Calculated properties

Fe-Pd-Ni compound FePd2Ni6 (C2/m), (001) surface, 10.8 Å film / hybrid DFT (HSE06) (remark: doubtful: the run may have ended in a false, metastable or unconverged electronic or spin state) / magnetic moment 1.07 μB per atom
hafnium tin oxide HfSnO4 (P-42_1m), Ga_{Sn}, 1 in 4 / hybrid DFT (HSE06) / calculated widest gap near the Fermi level 3.809 eV / calculated gap between filled and empty levels 0.502 eV / largest spin moment on one atom 0.342 μB
Au2GaTe3 (Cc) / optB88-vdW / density of states within about 0.4 eV of the Fermi level 0.389 states/eV per atom
BaCaZnSb2 (Cmc21), neutral Zn-on-Ca antisite, 30-atom cell / hybrid DFT (HSE06) / calculated widest gap near the Fermi level 0.523 eV / calculated gap between filled and empty levels 0.523 eV
RbCaCO3F (P-6m2) / DFT-PBEsol / elastic constant C33 105.5 GPa / elastic constant C44 20.71 GPa / Poisson's ratio (Hill average) 0.291 / longitudinal speed of sound in a polycrystal 5.284 km/s / transverse speed of sound in a polycrystal 2.867 km/s / elastic Debye temperature 388.1 K
V2ReMoS8 (Pmm2), neutral Mo-on-V antisite (site 1 of 2), 24-atom cell / r2SCAN+rVV10 / density of states within about 0.4 eV of the Fermi level 0.194 states/eV per atom
Pt-Al-Sn compound Pt9AlSn2 (P4/mmm), neutral V_{Sn}, 24-atom cell / DFT (r2SCAN) / mean outward shift of the defect site's first shell of neighbours -0.046 Å / largest shift of a host atom 0.112 Å
cesium potassium sodium telluride CsKNa2Te2 (P4mm) / hybrid DFT (HSE06) / calculated widest gap near the Fermi level 2.674 eV / calculated gap between filled and empty levels 2.674 eV
indium aluminum sulfide InAlS3, Se_{S} (site 1 of 3) in a sheet, 1 in 24 / hybrid DFT (HSE06) / electron affinity 4.35 eV
V5B2C (I4/mcm) / PET-OMAD-S (machine-learned potential) / formation energy -0.61 eV per atom
chromium cobalt phosphide CrCoP (Pnma) / DFT (r2SCAN) / magnetic moment 0.75 μB per atom
Co2PtNi2 (I4/mmm), (110) surface, 7.3 Å film / DFT-PBEsol / density of states within about 0.2 eV of the Fermi level 1.318 states/eV per atom / spin polarisation near the Fermi level -64.29 % / largest spin moment on one atom 1.887 μB
V-Co-Pt compound VCoPt14 (P4/mmm), neutral B_{i}, 32-atom cell / DFT-PBEsol / density of states within about 0.4 eV of the Fermi level 1.127 states/eV per atom / spin polarisation near the Fermi level -9.18 % / net spin moment of the cell 6.294 μB / largest spin moment on one atom 2.059 μB
potassium scandium selenide KScSe2 (R3m), (11-20) surface, 13.8 Å film / optB88-vdW / ionization energy 4.48 eV
Ca-Mg-Cu-Sn compound Ca2MgCu3Sn4 (C222), Li_{Cu} (8-fold site), 1 in 9 / DFT-PBEsol / substitution energy -0.51 eV
magnesium silver manganese oxide MgAg2MnO4 (P2/m) / revTPSS / calculated widest gap near the Fermi level 0.439 eV / calculated gap between filled and empty levels 0.439 eV
MnGaGe (P4/nmm), Rh substituting for Ge, 1 in 8 / DFT (r2SCAN) / substitution energy -0.64 eV
HfGeTe (P4/nmm), (100) surface, 3.8 Å film / DFT (r2SCAN) (remark: doubtful: it includes the strain energy of another functional's geometry) / surface energy 0.73 J/m²
magnesium scandium chromium sulfide MgScCrS4 (Imma), neutral Sc_{Mg}, 28-atom cell / mTASK / net spin moment of the cell 13 μB / largest spin moment on one atom 3.552 μB
Zr-Pd-In compound Zr3Pd12In (P4/mmm), Cd_{Pd} (site 3 of 5), 1 in 24 / DFT (r2SCAN) (remark: doubtful: the average over energy may be far from the value at the Fermi level itself, and can even change the other way) / density of states within about 0.4 eV of the Fermi level 0.350 states/eV per atom
zirconium sulfide Zr2S3 (R-3), Sc_{Zr} (site 2 of 3), 1 in 16 / AM05 / density of states within about 0.4 eV of the Fermi level 0.445 states/eV per atom
Hf4ZrSe5Te5 (P3m1), neutral V_{Se} (site 3 of 5), 45-atom cell, from the pure elements / DFT (LDA) (remark: doubtful: it includes the strain energy of another functional's geometry) / formation energy 3.33 eV
lanthanum boride LaB8 (P6/mmm) / MACE-MPA-0 (machine-learned potential) / volume 14.6 Å³ per atom
cobalt titanium sulfide CoTi2S4 (C2/m) / hybrid DFT (HSE06) (remark: doubtful: it includes the strain energy of another functional's geometry) / formation energy -1.20 eV per atom
barium ruthenium phosphide BaRuP (P4/nmm), (100) surface, 4.0 Å film / HSEsol+SOC / calculated band gap 0.00 eV
zirconium tantalum germanide Zr2Ta3Ge4 (P2_1/c), (010) surface, 6.9 Å film / hybrid DFT (HSE06) / work function 3.67 eV
magnesium iridium phosphide MgIrP (Pnma) / r2SCAN+SOC (remark: doubtful: it includes the strain energy of another functional's geometry) / formation energy -0.68 eV per atom
strontium tin sulfide SrSnS2 (P2_1/m), (100) surface, 12.6 Å film / DFT (LDA) / electron affinity 3.70 eV
Ru2Ni6Si3Ge (Pm) / DFT (r2SCAN) / density 8.429 g/cm³ / mean distance to the nearest neighbour 2.299 Å / lattice constant a 5.576 Å / lattice constant b 3.613 Å / lattice constant c 6.955 Å / β of the conventional cell 90.10 °
Sr-Ta-Ir compound SrTaIr (P4/nmm) / OFR2 / density of states within about 0.4 eV of the Fermi level 0.752 states/eV per atom
Al2Si2O7 (C2/m), (010) surface, 12.2 Å film / WC (remark: doubtful: it includes the strain energy of another functional's geometry) / surface energy 1.29 J/m²
Cs6TeSO8F2 (F-43m) / DFT (r2SCAN) / calculated band gap 2.92 eV